## β-ReCl4 (P2/c), +2% uniaxial strain along [001]
PBE+D3(BJ) results
volume: 24 Å³ per atom